Calculated properties

According to r2SCAN+rVV10, Mg and Ti co-doped wurtzite AlN (16.7% and 16.7% of cation sites, respectively) ((0001) thin film, +2% epitaxial strain, one Al32Mg8Ti8N48 SQS supercell, lowest unconstrained path found for ferroelectric switching of 48 f.u.) has a volume per cation site (at the transition state) of 22.47 Å³, a c/a ratio (at the transition state) of 1.512 and a calculated band gap (at the transition state) of 1.8 eV.

According to r2SCAN+rVV10, Y,F-codoped polar orthorhombic Hf0.5Zr0.5O2 (Pca2₁) with Y on 12.5% of cation sites and F on 6.25% of anion sites (no applied stress, one quasirandom Hf14Zr14Y4O60F4 supercell, lowest-energy route found for polarity inversion of 32 f.u., path unconstrained) has a volume per cation site (at the transition state) of 34.23 Å³ and a calculated band gap (at the transition state) of 4.7 eV.

At the r2SCAN+rVV10 level, Gd-doped polar orthorhombic HfO2 (Pca2₁) with Gd on 6.25% of cation sites and charge-compensating vacancies on 1.56% of O sites ((001) film, -3% biaxial strain, Hf30Gd2O63 SQS cell, homogeneous polarization switching via Pbcm with O crossing the cation planes) (remark: 4f levels left out) shows a volume per cation site (at the transition state) of 32.17 Å³ and a calculated band gap (at the transition state) of 3.7 eV.

At the r2SCAN+rVV10 level, polar orthorhombic (Pca21) HfO2 with Y on 6.25% of the cation sites and compensating vacancies on 1.56% of the O sites ((111) film at +2% biaxial strain, one quasi-random Hf30Y2O63 cell, uniform polarization reversal through the tetragonal structure) (remark: the tetragonal structure is distorted) shows a volume per cation site (at the transition state) of 33.99 Å³ and a calculated band gap (at the transition state) of 4.2 eV.

At the r2SCAN+rVV10 level, zinc-blende-type AlN alloyed with Ga and La at cation fractions of 4.17% and 4.17%, respectively (unstressed, disorder represented by a single Al44Ga2La2N48 quasirandom cell) shows a volume per cation site of 21.58 Å³.

According to r2SCAN+rVV10, Be-doped polar orthorhombic ZrO2 (Pca2₁) with Be on 3.12% of cation sites and charge-compensating vacancies on 1.56% of O sites ((001) layer under equibiaxial strain of -2%, one Zr31BeO63 special quasi-random cell, domain-wall-free polarization reversal through the tetragonal phase) has a volume per cation site (at the transition state) of 33.07 Å³ and a calculated band gap (at the transition state) of 4.3 eV.

At the r2SCAN+rVV10 level, wurtzite AlN with Ga on 4.17% of the cation sites and Gd on 4.17% of the cation sites (stress-free, one quasi-random Al44Ga2Gd2N48 cell, uniform polarization reversal through the layered hexagonal structure) (remark: 4f levels left out) shows a volume per cation site (at the transition state) of 20.26 Å³, a c/a ratio (at the transition state) of 1.286 and a calculated band gap (at the transition state) of 3.5 eV.

At the r2SCAN+rVV10 level, HfO2 + 9.38 at.% Sc + 9.38 at.% P (cation basis), orthorhombic Pbca, antipolar (unstressed, disorder represented by a single Hf26Sc3P3O64 quasirandom cell) shows a volume per cation site of 33.17 Å³.

At the r2SCAN+rVV10 level, V,N-codoped polar orthorhombic ZrO2 (Pca2₁) with V on 3.12% of cation sites and N on 1.56% of anion sites (stress-free, one Zr31VO63N SQS, homogeneous ferroelectric reversal along the tetragonal-mediated path) shows a volume per cation site (at the transition state) of 33.97 Å³ and a calculated band gap (at the transition state) of 2.5 eV.

According to r2SCAN+rVV10, Mg-doped polar orthorhombic Hf0.5Zr0.5O2 (Pca2₁) with Mg on 6.25% of cation sites and charge-compensating vacancies on 3.12% of O sites (biaxially strained (+2%) (001) film, single Hf15Zr15Mg2O62 SQS, coherent polarization reversal by exchange of the polar and nonpolar spacer layers) has a volume per cation site (at the transition state) of 34.50 Å³ and a calculated band gap (at the transition state) of 4.1 eV.

At the r2SCAN+rVV10 level, HfO2 + 6.25 at.% Ca + 12.5 at.% Nb (cation basis), orthorhombic Pbca, antipolar (unstressed, disorder represented by a single Hf26Nb4Ca2O64 quasirandom cell) shows a volume per cation site of 32.92 Å³.

At the r2SCAN+rVV10 level, Si/Ce co-substituted Pca2₁ HfO2 (Si on 3.12% of cation sites, Ce on 3.12% of cation sites) (no applied stress, one quasirandom Hf30SiCeO64 supercell, lowest-energy route found for polarity inversion of 32 f.u., path unconstrained) (remark: the saddle is unconfirmed) shows a volume per cation site (at the transition state) of 33.40 Å³ and a calculated band gap (at the transition state) of 2.5 eV.

According to r2SCAN+rVV10, polar orthorhombic (Pca21) Hf0.5Zr0.5O2 with Al on 6.25% of the cation sites and W on 3.12% of the cation sites (stress-free, one quasi-random Zr15Hf14Al2WO64 cell, uniform polarization reversal with oxygen crossing the cation planes, through Pbcm) has a volume per cation site (at the transition state) of 32.27 Å³ and a calculated band gap (at the transition state) of 2.9 eV.

At the r2SCAN+rVV10 level, Hf0.5Zr0.5O2 + 12.5 at.% La + 6.25 at.% Mo (cation basis), orthorhombic Pbca, antipolar (unstressed, disorder represented by a single Hf13Zr13La4Mo2O64 quasirandom cell) shows a volume per cation site of 34.74 Å³.

According to r2SCAN+rVV10, Li and Al co-doped wurtzite ZnO (8.33% and 8.33% of cation sites, respectively) (cell relaxed to zero stress, single Zn40Li4Al4O48 SQS, all units switched together via the layered hexagonal phase) has a volume per cation site (at the transition state) of 21.93 Å³, a c/a ratio (at the transition state) of 1.323 and a calculated band gap (at the transition state) of 1.5 eV.

At the r2SCAN+rVV10 level, Mg-doped polar orthorhombic Hf0.25Zr0.75O2 (Pca2₁) with Mg on 6.25% of cation sites and charge-compensating vacancies on 3.12% of O sites (no applied stress, one quasirandom Zr23Hf7Mg2O62 supercell, single-domain homogeneous reversal, Pbcm-mediated, O crossing from one side of the cation planes to the other) shows a volume per cation site (at the transition state) of 33.02 Å³ and a calculated band gap (at the transition state) of 3.8 eV.

At the r2SCAN+rVV10 level, ZrO2:V,N (antipolar Pbca, V = 12.5% of cations, N = 6.25% of anions) (unstressed, disorder represented by a single Zr28V4O60N4 quasirandom cell) shows a volume per cation site of 32.94 Å³.

At the r2SCAN+rVV10 level, HfO2 (Pbcn, SG 60) with titanium at 12.5% of cation sites (coherent with the (111) plane of the polar phase at +2% biaxial strain, in its own most stable orientation, one SQS supercell (Hf28Ti4O64)) shows a volume per cation site of 34.96 Å³ and a mean in-plane stress (positive if tensile) of 1.3 GPa.

According to r2SCAN+rVV10, Er-doped polar orthorhombic HfO2 (Pca2₁) with Er on 6.25% of cation sites and charge-compensating vacancies on 1.56% of O sites (coherent with the (111) plane of the polar phase at +2% biaxial strain, in its own most stable orientation, one SQS supercell (Hf30Er2O63)) has a volume per cation site of 34.22 Å³ and a mean in-plane stress (positive if tensile) of 6.6 GPa.

According to r2SCAN+rVV10, polar orthorhombic (Pca21) Hf0.5Zr0.5O2 with Ga on 12.5% of the cation sites and compensating vacancies on 3.12% of the O sites (clamped to the polar phase's (111) plane at -2% biaxial strain, in its own lowest orientation, one quasi-random Hf14Zr14Ga4O62 cell) (remark: the best-oriented polar phase is strongly distorted) has a volume per cation site of 32.80 Å³ and a mean in-plane stress (positive if tensile) of -5.5 GPa.

At the r2SCAN+rVV10 level, La:Hf0.75Zr0.25O2 in the antipolar Pbca phase, 12.5 cation% La, with compensating V_O on 3.12% of O sites (unstressed, disorder represented by a single Hf21Zr7La4O62 quasirandom cell) shows a volume per cation site of 34.48 Å³.

At the r2SCAN+rVV10 level, Sc-doped polar orthorhombic Hf0.5Zr0.5O2 (Pca2₁) with Sc on 12.5% of cation sites and charge-compensating vacancies on 3.12% of O sites ((001) layer under equibiaxial strain of -2%, one Hf14Zr14Sc4O62 special quasi-random cell, domain-wall-free polarization reversal through the tetragonal phase) (remark: the polar phase is strongly distorted) shows a volume per cation site (at the transition state) of 32.42 Å³ and a calculated band gap (at the transition state) of 4.3 eV.

According to r2SCAN+rVV10, Sc/W co-substituted Pca2₁ ZrO2 (Sc on 6.25% of cation sites, W on 3.12% of cation sites) (no applied stress, one quasirandom Zr29Sc2WO64 supercell, single-domain homogeneous reversal, Pbcm-mediated, O crossing from one side of the cation planes to the other) has a volume per cation site (at the transition state) of 32.89 Å³ and a calculated band gap (at the transition state) of 2.9 eV.

At the r2SCAN+rVV10 level, polar orthorhombic (Pca21) HfO2 with Sn on 6.25% of the cation sites ((001) layer under equibiaxial strain of 0%, one Hf30Sn2O64 special quasi-random cell, domain-wall-free polarization reversal through the tetragonal phase) shows a volume per cation site (at the transition state) of 33.28 Å³ and a calculated band gap (at the transition state) of 4.8 eV.